DFT results

formula	case	functional	remark	molecular layer thickness, taken as the vertical distance from the uncoated surface's top atom to the layer's top atom, H not counted [Å]
bare Co(0001)	ordered monolayer of the phosphonic acid C10H6F17O3P (R-PO(OH)2 → RPO3* + H2, R = 1H,1H,2H,2H-perfluorodecyl), 3.17 molecules per nm², 1 per cell	rev-vdW-DF2	this kind of calculation missed its lab check	13.5
pristine (111) facet of Al	ordered monolayer of the carboxylic acid C8H8O2 (R-COOH → RCOO* + ½ H2, R = benzyl), 4.15 molecules per nm², 2 per cell	rev-vdW-DF2	this kind of calculation missed its lab check	6.9
bare WC(0001), ending in W	ordered monolayer of the carboxylic acid C11H5F17O2 (R-COOH → RCOO* + ½ H2, R = 1H,1H,2H,2H-perfluorodecyl), 2.73 molecules per nm², 1 per cell	rev-vdW-DF2	this kind of calculation missed its lab check; a carboxylate has bent over, and binds through its carbon too	11.0
adsorbate-free GaN(10-10)	ordered monolayer of the carboxylic acid C7H5F9O2 (R-COOH → RCOO* + H*, R = 1H,1H,2H,2H-perfluorohexyl, H* on a surface anion), 3.04 molecules per nm², 1 per cell	rev-vdW-DF2	this kind of calculation missed its lab check	8.4
bare monoclinic ZrO2(001)	ordered monolayer of the alcohol C12H26O (R-OH → RO* + H*, R = dodecyl, H* on a surface anion), 2.48 molecules per nm², 2 per cell	rev-vdW-DF2	this kind of calculation missed its lab check; includes a rearrangement of the surface	7.8
bare tetragonal SrTiO3(001), SrO-ended	ordered monolayer of the carboxylic acid C7H6O2 (R-COOH → RCOO* + H*, R = phenyl, H* on a surface anion), 2.2 molecules per nm², 2 per cell	rev-vdW-DF2	this kind of calculation missed its lab check	4.4
Si(111), with one OH on each top Si atom	ordered monolayer of the silanetriol C10H7F17O3Si (O-H* + R-Si(OH)3 → O-Si(OH)2R* + H2O, R = 1H,1H,2H,2H-perfluorodecyl), 3.13 molecules per nm², 2 per cell	rev-vdW-DF2	this kind of calculation missed its lab check; the silanes aren't cross-linked	13.1
α-quartz SiO2(10-10) with 7.6 vicinal silanols per nm²	ordered monolayer of the silanetriol C10H7F17O3Si (O-H* + R-Si(OH)3 → O-Si(OH)2R* + H2O, R = 1H,1H,2H,2H-perfluorodecyl), 3.82 molecules per nm², 1 per cell	rev-vdW-DF2	this kind of calculation missed its lab check; the silanes aren't cross-linked	15.0